Computed values

According to HLE16, monoclinic K<sub>2</sub>SnCl<sub>2</sub>I<sub>4</sub> [C2/m] (remark: doubtful) has a relative permittivity ε<sub>r</sub> (electronic contribution, averaged over directions) of 3.089 and a n<sub>∞</sub> (orientational average) of 1.758. At the DFT (PBEsol) level, NaRbK2OI2 [I4mm] (remark: doubtful) shows a relative permittivity ε<sub>r</sub> (electronic contribution, averaged over directions) of 3.162 and a n<sub>∞</sub> (orientational average) of 1.778. According to DFT (PBEsol), hexagonal AgAlSe<sub>2</sub> (silver aluminium selenide) [P6<sub>3</sub>/mmc] (remark: doubtful) has a relative permittivity ε<sub>r</sub> (electronic contribution, averaged over directions) of 8.213 and a n<sub>∞</sub> (orientational average) of 2.866. Experiment gives AgAlSe2 (chalcopyrite, I-42d) a refractive index of 2.47. At the DFT-LDA level, tetragonal Rb<sub>2</sub>CdF<sub>2</sub>Cl<sub>2</sub> [I4/mmm] shows a relative permittivity ε<sub>r</sub> (electronic contribution, averaged over directions) of 2.707, a n<sub>∞</sub> (orientational average) of 1.645 and a double refraction (n<sub>e</sub> − n<sub>o</sub>) of 0.054.